Calculated properties

D022 vanadium trialuminide, -0.8% uniaxial strain along [100] by HSE06 hybrid DFT -> min. optical phonon freq. at Γ (imag. as negative) 228.1 cm-1
cubic CaHe2TiF6 (Fm-3m), on the lattice of CaHe2ZrF6 by r2SCAN meta-GGA -> min. optical phonon freq. at Γ (imag. as negative) 93.00 cm-1, relative permittivity εr (electronic contribution, averaged over directions) 2.015, directionally averaged long-wavelength refractive index 1.419, optical anisotropy Δn (ne − no) 0.000
tetragonal TiBaN2 (I-42d) by GGA-PBEsol -> min. optical phonon freq. at Γ (imag. as negative) 83.75 cm-1, relative permittivity εr (electronic contribution, averaged over directions) 7.832, directionally averaged long-wavelength refractive index 2.799
KPH2 (Imm2) by SOGGA -> min. optical phonon freq. at Γ (imag. as negative) 105.3 cm-1
GeCu2O4 (C2/c) by GGA-PBEsol -> min. optical phonon freq. at Γ (imag. as negative) 96.10 cm-1
hexagonal GaCdBa (P63/mmc) by HSE06 hybrid DFT -> min. optical phonon freq. at Γ (imag. as negative) 26.01 cm-1
trigonal Ge2SSeTe2 (P3m1) by vdW-DF-cx -> min. optical phonon freq. at Γ (imag. as negative) 19.69 cm-1
rhombohedral ordered Ga0.75Al0.25N (R3m) by PET-OMAD-S+D3(BJ) (machine-learned potential) -> min. optical phonon freq. at Γ (imag. as negative) 100.9 cm-1, Tr(κL)/3 at room temperature 122.2 W/(m K), basal-plane (⊥ c) lattice thermal conductivity at room temperature 143.7 W/(m K), mean phonon thermal conductivity κph at room temperature, excluding phonon-isotope scattering 135.1 W/(m K)
CsSrBiBr6 (P312), +1.6% biaxial strain in the (11-20) plane, other dimensions held by r2SCAN meta-GGA -> min. optical phonon freq. at Γ (imag. as negative) 18.21 cm-1, relative permittivity εr (electronic contribution, averaged over directions) 2.825, directionally averaged long-wavelength refractive index 1.681
trigonal Cu3Mg3S4Te2 (P3m1), at 2 GPa by r2SCAN meta-GGA -> min. optical phonon freq. at Γ (imag. as negative) 10.36 cm-1
monoclinic Al4NP2As (Cm) by GFN1-xTB (tight binding) -> min. optical phonon freq. at Γ (imag. as negative) 67.63 cm-1
rhombohedral RaLi4Sb2 (R-3m) by GGA-PBEsol -> min. optical phonon freq. at Γ (imag. as negative) 59.24 cm-1
orthorhombic Hf3BN2 (Immm), -1.5% biaxial strain in the (001) plane by GGA-PBEsol -> min. optical phonon freq. at Γ (imag. as negative) 131.0 cm-1
rhombohedral BiCd2ScO6 (R3) by r²SCAN+D3(BJ)-ATM -> min. optical phonon freq. at Γ (imag. as negative) 93.91 cm-1, relative permittivity εr (electronic contribution, averaged over directions) 5.037, directionally averaged long-wavelength refractive index 2.244
rhombohedral AlRh3Sr2 (R-3m) by PET-OMat-S (machine-learned potential) -> min. optical phonon freq. at Γ (imag. as negative) 58.94 cm-1
MnRuP4 (P2/m) by r2SCAN meta-GGA -> min. optical phonon freq. at Γ (imag. as negative) 189.3 cm-1
tetragonal Sc4YLa3Sb4 (I4mm) by GGA-PBEsol -> min. optical phonon freq. at Γ (imag. as negative) 72.43 cm-1
YInS2 (R-3m) by SOGGA -> min. optical phonon freq. at Γ (imag. as negative) 51.41 cm-1
hexagonal CoVGe (P63/mmc) by HSE06 hybrid DFT -> min. optical phonon freq. at Γ (imag. as negative) 70.62 cm-1
MgYZnGa (F-43m) by PET-MAD-S 1.6 (machine-learned potential) -> min. optical phonon freq. at Γ (imag. as negative) 108.7 cm-1
HfSiO4 (I41/amd), +2% biaxial strain in the (001) plane by r2SCAN meta-GGA -> min. optical phonon freq. at Γ (imag. as negative) 154.3 cm-1, relative permittivity εr (electronic contribution, averaged over directions) 3.689, directionally averaged long-wavelength refractive index 1.921, optical anisotropy Δn (ne − no) 0.066; vs measured: unstrained HfSiO4 (phase not stated): electronic permittivity = 3.8
trigonal InSiTe3 (P-31m), -1.6% uniaxial strain along [1-100] by HSE06+D3 -> min. optical phonon freq. at Γ (imag. as negative) 34.28 cm-1
tetragonal AgLuYO2 (I4mm) by GGA-PBEsol -> min. optical phonon freq. at Γ (imag. as negative) 69.44 cm-1
tetragonal Ru2YMg2 (I4/mmm) by r2SCAN meta-GGA -> min. optical phonon freq. at Γ (imag. as negative) 99.15 cm-1